formula, symmetry, functional, DFT band gap in the rutile structure [eV]
PdIn2, "Fm-3m, no. 225", the relaxation of a second structure type (r²SCAN), 0.00
Cd2Zn, "Fm-3m, no. 225", the relaxation of a second structure type (r²SCAN), 0.00